First-principles data

Calculations on the (11-20) surface plane of TlRuF6 in R-3m, No. 166 (7.7 Å thick) with SCAN+rVV10 yield an ionization potential of 8.6 eV.

Calculations on a neutral Zr-site vacancy (site 2 of 2) in WTa2Zr2C5 in Cm, No. 8 (supercell size: 30 atoms) with HSE06 yield a near-Fermi-level density of states (DOS, window half-width ≈ 0.4 eV) of 0.189 states/eV per atom.

Calculations on WSrO4 in C2/c, No. 15 with TM yield a calculated widest gap in the density of states around EF of 4.726 eV and a calculated highest occupied to lowest unoccupied eigenvalue gap of 4.726 eV.

Calculations on Ni2Ti3HfSi4 in Amm2, No. 38 with r²SCAN yield a near-Fermi-level density of states (DOS, window half-width ≈ 0.4 eV) of 0.493 states/eV per atom, a G_VRH of 108.2 GPa, a Hill-averaged Young's modulus of 268.0 GPa, a ΔE_mix vs. P4/mbm Ti2NiSi2 and P4/mbm Hf2NiSi2 of 1.994 meV per atom, a ν_VRH of 0.238 and a polycrystalline P-wave velocity of 6.981 km s⁻¹.

Calculations on Pb substituting for Si (site 1 of 2) in 4H-SiC in P63mc (1 in 36) with DD-RSH-CAM yield a calculated widest gap in the density of states around EF of 3.337 eV and a calculated highest occupied to lowest unoccupied eigenvalue gap of 3.337 eV. When undoped SiC (4H, P63mc) is measured, the band gap is 3.27 eV (298 K).

With r²SCAN+D3(BJ)-ATM, we obtain for a Si dopant on a N site (site 2 of 2) in ScY5N6 in C2/m, No. 12 (on 1 of 24 sublattice sites) a calculated highest occupied to lowest unoccupied eigenvalue gap of 0.000 eV.

Calculations on a neutral Ru-site vacancy (next to 6 Al and 3 U) in AlRuU in P-62m, No. 189 (27-atom supercell, elemental reference states) with SevenNet-0 (machine-learned potential) (remark: doubtful: it relaxed to a cell whose proportions differ from the given one's by over 8%) yield a formation energy of 1.3 eV.

With PBEsol, we obtain for the (10-10) surface plane of GaAuPd2Sc4 in R-3m, No. 166 (4.0 Å thick) a near-Fermi-level density of states (DOS, window half-width ≈ 0.2 eV) of 1.022 states/eV per atom.

With r²SCAN, we obtain for a neutral Ba-site vacancy (14-fold site) in NiBa4 in Fdd2, No. 43 (supercell size: 30 atoms) a near-Fermi-level density of states (DOS, window half-width ≈ 0.4 eV) of 0.986 states/eV per atom.

With r²SCAN+rVV10, we obtain for a neutral Si-on-Mn antisite in Sr2MnSi2O7 in P-421m (48-atom cell) (remark: doubtful: the moment doesn't fit the electron count, so bands are partly filled on this k-mesh) a total magnetization of the cell of 14.08 μ_B and a largest local spin magnetic moment μ_spin of 4.205 μ_B.

With MACE-MPA-0 (machine-learned potential), we obtain for VGaO3 in Cmcm (remark: not the ground state; without LO-TO splitting) an ω_max(Γ) of 661 cm-1.

With LDA, we obtain for a neutral Ga-on-Mg antisite in MgGa5 in R32 (24-atom cell, Ga-rich) (remark: doubtful: it includes the strain energy of another functional's geometry) a formation energy of 0.5 eV.

With PBEsol, we obtain for a Sn dopant on an Al site in AlRh4 in I4/m, No. 87 (16.7% Sn-doped) a near-Fermi-level density of states (DOS, window half-width ≈ 0.4 eV) of 0.973 states/eV per atom.

Calculations on the (0 0 1) surface plane of AlAu in P4/nmm, No. 129 (15.8 Å thick) with r²SCAN+D4 yield a work function Φ of 4.2 eV.

With HSE12s, we obtain for the (11-20) surface plane of VWZr2C4 in R3m, No. 160 (6.3 Å thick) a calculated electronic band gap of 0.0 eV.

Calculations on neutral antisite Si on the Pd sublattice (5-fold site) in AlPd3Sr2Si4 in P-4m2, No. 115 (30-atom supercell, elemental reference states) with optB88-vdW (remark: doubtful: it includes the strain energy of another functional's geometry) yield a formation energy of 1.0 eV.

With PBEsol, we obtain for the (1 1 0) surface plane of Al4CuCo2 in I4/mmm, No. 139 (9.8 Å thick) a near-Fermi-level density of states (DOS, window half-width ≈ 0.2 eV) of 0.933 states/eV per atom, a spin polarization near EF of -40.65 % and a largest local spin magnetic moment μ_spin of 1.039 μ_B.

Calculations on a (100) film of LaPdSb2 (about 9 Å thick, with Bi for the outermost Sb) with optPBE-vdW yield a calculated electronic band gap of 0.0 eV.

Calculations on Nb2Ta3TiGe3 in R3, No. 146 with r²SCAN yield a ΔHf of 0.0 eV atom⁻¹.

With r²SCAN+SOC, we obtain for a S dopant on a Te site (site 1 of 3) in a sheet of Ta2Te3 (on 1 of 18 sublattice sites) (remark: doubtful: it includes the strain energy of another functional's geometry) a substitution energy E_sub of -1.1 eV.

With r²SCAN, we obtain for Al4Cu4WTa3 in Cm, No. 8 an a-axis length of 8.461 angstrom, a b-axis lattice constant of 5.001 angstrom and a c of 7.989 angstrom.

Calculations on the (1 1 0) surface plane of PtIrGe4 in I41/amd, No. 141 (4.2 Å thick) with PET-OMAD-S (machine-learned potential) yield a γ_surf of 1.0 J/m2.

With PET-OMat-S (machine-learned potential), we obtain for LaAlWO6 in P312 (remark: without LO-TO splitting) an ω_max(Γ) of 778 cm-1.

With HSE06, we obtain for neutral antisite P on the Cu sublattice (site 2 of 2) in Cu2MgP2O8 in P1, No. 1 (26-atom supercell, elemental reference states) (remark: doubtful: it includes the strain energy of another functional's geometry) a formation energy of 1.6 eV.

Calculations on the (1 0 0) surface plane of AlIn2N3 in I-4m2, No. 119 (6.7 Å thick) with HSE06 yield a calculated direct band gap of 1.598 eV.

Calculations on an Ag dopant on a Si site in chalcopyrite MgSiAs2 (on 1 of 16 sublattice sites) with r²SCAN yield a substitution energy E_sub of 2.9 eV.

With HSE06, we obtain for Au2Pd8Te in C2/m, No. 12 a calculated electronic band gap of 0.0 eV.

With HSE06, we obtain for the (100) surface of NbAs2 in C2/m (12.2 Å film) (remark: doubtful) a work function Φ of 4.9 eV.

With rev-vdW-DF2, we obtain for a freestanding sheet of BiTeCl in P63mc, No. 186 (2-layer) a hole conductivity effective mass (directional harmonic mean) of 1.488 m₀.

With PBEsol, we obtain for neutral antisite Si on the B sublattice (9-fold site) in Fe6B2Si in Immm, No. 71 (36-atom supercell, elemental reference states) a formation energy of 1.4 eV.

Calculations on a Pb dopant on an In site in InCa5 in P4/mmm, No. 123 (on 1 of 4 sublattice sites) with PBEsol yield a near-Fermi-level density of states (DOS, window half-width ≈ 0.4 eV) of 0.972 states/eV per atom.

With HSE06, we obtain for neutral interstitial Ca in AlPt3Ca2Ge4 in P-4m2, No. 115 (supercell size: 30 atoms) a near-Fermi-level density of states (DOS, window half-width ≈ 0.4 eV) of 0.283 states/eV per atom.